Simulation summary

cubic spinel ZnGa2O4, temperature: 300
functional: HSE06
c-axis κ_l at T = 300 K obtained by solving the BTE at the HSE06 level: 23.40 W/(m·K)
experiment: thermal conductivity = 22.1 W/(m K) (spinel, single crystal, 298 K)